Computed values

When HgPbF6 (R-3, No. 148) (on the lattice of HgRhF6) is calculated with GW (G₀W₀@HSE06), the calculated smallest valence-to-conduction band gap at the same k-point is 4.558 eV.

Experiment gives unstrained HfO2 (phase not stated) a smallest direct gap of 5.9 eV. We ran PBEsol on HfO2 (Pca21) (-0.75% uniaxial strain along [001]) and found that its calculated smallest valence-to-conduction band gap at the same k-point is 4.580 eV.

We ran v2-sregTM on BaSr2CaSb2O (I4mm, No. 107) and found that its calculated smallest valence-to-conduction band gap at the same k-point is 1.063 eV.

When Sc6WO12 (R-3, No. 148) (+1% uniaxial strain along [1-100]) is calculated with HSE06, the calculated smallest valence-to-conduction band gap at the same k-point is 4.856 eV, the total energy per atom referenced to zero strain is 0.591 meV/atom and the uniaxial stress (tension positive) is 1.828 GPa.

Measurements on unstrained Ga0.5In0.5P (alloy, F-43m) find a band gap of 1.92 eV (298 K, totally disordered alloy, near 1:1 Ga:In). When InGaP2 (P3m1, No. 156) (-1.5% biaxial strain in the (0001) plane) is calculated with r2SCAN, the calculated smallest valence-to-conduction band gap at the same k-point is 1.019 eV.

We ran N12-SX on SrAg2SnS4 (I222) (-1.6% uniaxial strain along [010]) and found that its calculated smallest valence-to-conduction band gap at the same k-point is 1.869 eV.

We ran GW (G₀W₀@PBEsol) on YIn5AlN7 (R3m, No. 160) (+2% biaxial strain in the (0001) plane, other dimensions held) and found that its calculated smallest valence-to-conduction band gap at the same k-point is 0.909 eV.

We ran r2SCAN on AlGeP (P3m1, No. 156) and found that its calculated smallest valence-to-conduction band gap at the same k-point is 1.425 eV.